First-principles data

Task: estimate the r²SCAN+D3(BJ) result for HgPSeS2 (C2/m, #12).
Answer: electron effective mass 0.21 m_e

Q: What does DFT (LDA) give for CsInC2S6 (R-3)?
A: The electron effective mass is 0.66 m_e.